Calculated properties

| compound | symmetry | system | functional | remark | result |
|---|---|---|---|---|---|
| Mg3Sc4Rh | P4/mmm | (110) surface, 9.2 Å film | GGA-PBEsol | doubtful | magnetic moment 0.00 μB/atom |
| RuIr5 | Cmmm | (1 0 0) surface plane, 7.6 Å film | DFT-LDA | - | work function 5.31 eV |
| Ti6Ir7Al16 | Fm-3m | neutral Al-on-Ti antisite, 29-atom cell | HSE | - | density of states within about 0.4 eV of the Fermi level 0.369 states/eV per atom |
| D1a MoNi4 | - | (1 0 0) surface plane, 8.5 Å film | r²SCAN | - | work function 4.80 eV |